At the r²SCAN level, an O atom (bonded to 2 In and 1 Ga; to 2 In, 1 Ga and 1 Zn without the defect; 3.93 Å from the defect) at interstitial H (charge -1; as a hydroxyl; nearest metals Ga at 2.3 Å, In at 2.4 Å, Ga at 2.4 Å, Ga at 2.6 Å and In at 3.0 Å) in InGaZnO$_{4}$ (amorphous) (remark: such values missed their lab check; a learned potential made the glass; metals trap two of the electrons, and in HSE06 such forms are almost never as stable as charge +1; includes a lasting rearrangement of the glass) shows a ¹⁷O quadrupole coupling constant (C_Q) of 4.79 MHz and an asymmetry parameter η of the electric field gradient tensor of 0.45.